DFT results

1. α-cristobalite SiO2(101) with 4.9 single silanols per nm², N atom (in a molecule with no bond to the surface; bonded to 2 H and N; accepting an H bond from O) of intact adsorbed tBuNHNH2, coverage 0.61 per nm²: PBEsol ΔSCF on r2SCAN+rVV10 geometries (remark: its lab check passed, but had no case like this) core-level N 1s binding energy (from the vacuum level of the adsorbate-free surface, calibrated to one measured line) 406.18 eV
2. the product complex of the gas-phase protolysis TaH2(CH3O)3 + H2 → TaH3(CH3O)2 + CH3OH, singlet: r2SCAN-D4//ωB97X-D3(BJ) (remark: not checked against measurements) enthalpy at 298 K relative to the separated reactants 92.9 kJ/mol
3. (10-10) face of beta-Si3N4 carrying 4.5 NH2 and 4.5 NH groups per square nanometer, etch step (*N)SiF3 + HF(g) → *NH + SiF4(g) (HF breaking the last Si-N back bond; once the site has reacted with 2 HF; the site also has a dative bond to *NH2), cell area 1.32 nm²: r2SCAN+rVV10 highest occupied level of the slab (before the step, relative to vacuum) -4.98 eV, lowest unoccupied level of the slab (before the step, relative to vacuum) -0.89 eV, change in the cell's outward dipole (at the transition state, from the surface before the step) -0.22 e Å
4. zinc-blende InP [F-43m], Mg on In's site next to a vacancy of P, charge +1, spin 1/2, about C3v symmetry, nucleus: In with 4 P at 2.55 to 2.59 Å, 4.02 Å from the atom with the most spin, mean of 6 alike: PBEsol on HSE06 geometries (remark: this charge is never the stable one; the isotropic part lacks core polarization) isotropic ¹¹⁵In hyperfine coupling a 46.4 MHz, axial ¹¹⁵In hyperfine coupling b (A∥ = a + 2b) 2.42 MHz
5. the aqueous cleavage of the Si-Cl bond of Si(SiH3)3-Cl (a cluster model of silicon after a halogen's etch) by HF, 2 further explicit waters, etchant at 1 mol/L, associative path: PBE0-D3(BJ)/SMD//B3LYP-D4 (remark: this method missed its lab check) Gibbs energy barrier at 25 °C (largest rise from the reactants or any minimum reached first) 68.7 kJ/mol, log10 of the Eyring rate per bond in s⁻¹ (25 °C, 1 mol/L of etchant) 0.8
6. hydroxylated m-HfO2(001) surface at a bridging OH coverage of 7.6 nm⁻², band of the bend of OH bonded to two Hf (the 3rd highest in wavenumber of 4 such; 2 modes per cell) at the reacting site before the step O-H* + (O)2HfCl2* → (O)3HfCl* + HCl (earlier: HfCl4 binds at O-H and loses Cl as HCl, then the grafted group loses Cl as HCl to another O-H; one surface proton had also moved), 1.1 nm² surface cell: GGA-PBEsol (remark: not checked against measurements) infrared intensity (per cell, field normal to the surface) 22 km/mol
7. bare Al(111), ordered monolayer of the thiol C12H26S (R-SH → RS* + ½ H2, R = dodecyl), 4.15 molecules per nm², 2 per cell: rev-vdW-DF2 (remark: not checked against measurements; a thicker slab binds a little more weakly) reaction energy per molecule (from the uncoated surface and the gas, negative if favourable) -2.17 eV, reaction energy per area (from the uncoated surface and the gas, negative if favourable) -9.0 eV/nm²
8. LaCl3(10-10), ligand transfer Cl* + Sn(acac)2 → acac* + SnCl(acac), which hands acac to a top La atom (originally bonded to 8 Cl), 1.96 nm² cell: r2SCAN+rVV10 (remark: not checked against measurements) energy of the most strongly bound state found (relative to the separated reactants) -2.06 eV, reaction energy (from the most strongly bound state found to the separated products) 1.35 eV
9. zero-bias junction of FE Hf0.5Zr0.5O2(001) (Pca2_1) with O-terminated RuO2(100) on both sides, 8 cation planes thick, ordered alloy, rutile RuO2 strained to fit the film, abrupt single-domain model, polarization counted from cubic fluorite, with 1/2 O removed and 1/2 N added for each outermost cation at its top interface, polarized toward the top interface: LDA on r2SCAN+rVV10 geometries (remark: not checked against measurements; an electrode reconstructed; the film became distorted at an interface; sensitive to spin in the reference capacitor; the reference film became distorted at an interface) shift of the top interface's electron barrier from the stoichiometric interface's -0.14 eV
10. Ta on Si sites at the (211) twin boundary in C11b MoSi2, 1 solute atom per 0.85 nm²: RPBE (remark: not checked against measurements) Rice-Wang change in the work of separation per solute atom (negative if embrittling) (solute at its most stable site on either fracture surface) 0.69 eV
11. Br_S-doped cubic ZnS (F-43m) at 6.25% S-site occupancy (1.6×10^21 cm^-3), regularly spaced neutral dopants, constrained to the pristine r2SCAN cell, no SO coupling: r²SCAN (remark: the same calculation in HSE06 missed its lab check; the sampled k-points may miss some valleys) rise of the absorption edge (undoped host with as many electrons in jellium) 1.297 eV, optical effective mass (undoped host with as many electrons in jellium) 0.504 m_e, unscreened plasma energy (undoped host with as many electrons in jellium) 2.09 eV
12. a-In–Ga–Zn–O with cation ratio In:Ga:Zn = 1:2:1, Ga atom (bonded to 4 O; 3.74 Å from the defect) at interstitial H (charge -1; as H on metal; nearest metals Ga at 1.5 Å, Zn at 2.3 Å, Ga at 3.1 Å, Ga at 3.2 Å and Ga at 3.2 Å): HSE06 on r2SCAN geometries (remark: such values missed their lab check; a learned potential made the glass; usually not the lowest form at this charge) quadrupole coupling C_Q of ⁷¹Ga -22.4 MHz
13. reaction Al(EtCp)Cl2* → Al(EtCp)Cl* + Cl* on Al-terminated Ni2Al3(10-11): r2SCAN+rVV10//rev-vdW-DF2 (remark: this method puts whole depositions too far uphill) reaction energy (each species adsorbed separately) -0.15 eV
14. SiH2Cl2 + CH3C(O)OH → SiH2ClOC(CH3)(O) + HCl (gas-phase protonolysis): PW6B95-D3(BJ)//ωB97X-D3(BJ) (remark: the same calculation in ωB97M-V missed its lab check on activation energies) activation enthalpy at 298 K (from separated reactants, singlet path) 46.6 kJ/mol
15. amorphous In-Ga-Zn oxide (In:Ga:Zn = 3:2:1), O atom (bonded to 2 In and 1 Ga; 3.98 Å from the defect) at an O vacancy (charge +2; the missing O was bonded to 1 In, 2 Ga and 1 Zn; nearest metals Zn at 2.4 Å, Ga at 2.5 Å, In at 2.8 Å, Ga at 2.9 Å and Ga at 3.5 Å): LAK on r2SCAN geometries (remark: such values missed their lab check; a learned potential made the glass) quadrupole coupling C_Q of ¹⁷O 1.90 MHz
16. aluminium arsenide, Ti_{Al}, M_tot = 0 μ_B at q = +1, M_tot = 1 μ_B at q = 0: r2SCAN + one-dimensional multiphonon theory with HSE06 coupling (remark: other routes probably dominate; such values missed their lab check badly, and real capture can be far faster) direct multiphonon capture cross-section at 300 K (hole capture at charge 0) 1e-23 cm²
17. adsorbate-free Cu (100) facet, O atom (in CO; bonded to C) of reacted Mo(CO)6 (split into C5MoO5 (on Cu) and CO (on Cu)), areal coverage of 0.99 per square nanometer: r2SCAN on r2SCAN+rVV10 geometries (remark: other products may be lower) Bader charge of O (ground state) -1.06 e, Bader charge of O (with the core hole, counting its charge) -0.73 e, adsorbate's gain of Bader electrons with the core hole (which overstates the charge transfer) 1.02
18. ZrSiO4 [I41/amd], C migration by the vacancy mechanism, path: the lowest for long-range travel, on O's site, paired with a vacancy of O, charge -2: r²SCAN (remark: a rival form or path lies close; not checked against measurements) migration barrier at a hydrostatic volume change of -1.5% 3.768 eV, migration barrier at a hydrostatic volume change of +1.5% 4.212 eV, migration barrier at -2% biaxial strain in the (001) plane 3.203 eV, migration barrier at +2% biaxial strain in the (001) plane 4.658 eV, migration barrier at -1% strain under uniaxial stress along [100] in the most favourable orientation 3.829 eV, migration barrier at +1% strain under uniaxial stress along [100] in the most favourable orientation 4.180 eV
19. α-aluminum(III) oxide [R-3c], Ta_{Al}, M_tot = 1 μ_B at q = +1, M_tot = 2 μ_B at q = 0: r²SCAN (remark: such values missed their lab check) relaxation energy (charge +1, from the geometry of charge 0) 1.15 eV, Huang Rhys factor (charge +1, from the geometry of charge 0) 15, effective phonon energy (charge +1, along the +1/0 configuration coordinate) 67 meV, relaxation energy (charge 0, from the geometry of charge +1) 1.17 eV, Huang Rhys factor (charge 0, from the geometry of charge +1) 16, effective phonon energy (charge 0, along the +1/0 configuration coordinate) 64 meV
20. wurtzite beryllium monoxide [P63mc], Cd_{Be}: HSE06 (remark: a charge may not be stable) emission width at 300 K (hole capture at charge -1) 0.84 eV
21. Si2H6* → 2 SiH3* on (CH3)3CN-precovered Mo(110) (1.7 (CH3)3CN/nm²), supercell area of 1.75 nm²: harmonic transition-state theory on optB88-vdW//rev-vdW-DF2 (remark: the same calculation in rev-vdW-DF2 missed its lab check on clean surfaces' barriers; an adsorbed state may be short-lived; only a state on top of the layer, and a chemisorbed one may have been missed; it may split as it lands; the path may rise further; only an estimate, as no saddle converged; further bonds break past the saddle) log10 of the forward rate constant in s⁻¹ (200 °C) 5.9, log10 of the forward rate constant in s⁻¹ (300 °C) 6.7, log10 of the forward rate constant in s⁻¹ (400 °C) 7.3
22. amorphous indium-gallium oxide (2:1 In:Ga), In atom (with a share of the trapped electrons; neighbours O at 2.11, 2.14, 2.29, 2.37 and 2.38 Å; nearest metal In at 2.89 Å; 1.94 Å from the defect) at an O vacancy (charge 0; the missing O was bonded to 3 In; nearest metals In at 1.6 Å, In at 1.9 Å, In at 2.3 Å, In at 3.3 Å and In at 3.5 Å): r2SCAN ΔSCF (remark: not checked against measurements; a learned potential made the glass) core-level In 3d binding-energy shift (relative to its element's mean in the defect-free film) -0.42 eV
23. bare (100) face of diamond, reconstructed 2×1 with symmetric dimers, surface C atom (bonded to 3 C, and to Cl of the adsorbate; 0.1 Å above the adsorbate-free surface's top heavy atom) beside intact adsorbed HfCl4, areal coverage of 0.99 per square nanometer: r2SCAN on r2SCAN+rVV10 geometries (remark: a lower magnetic state wasn't used) Bader charge of C (ground state) 0.07 e, Bader charge of C (with the core hole, counting its charge) -0.74 e
24. free-standing wurtzite (P6_3mc) ZnO(10-10) slab with 6 cation layers, 2×1 in-plane supercell, bare slab, 1 In replacing Zn plus 1 N replacing O in a 34 Å² cell, dopants one cation layer below the surface: LDA on r2SCAN+rVV10 geometries (remark: the same calculation in r2SCAN+rVV10 missed its lab check) segregation energy from the film's middle (negative if favorable) -0.138 eV per In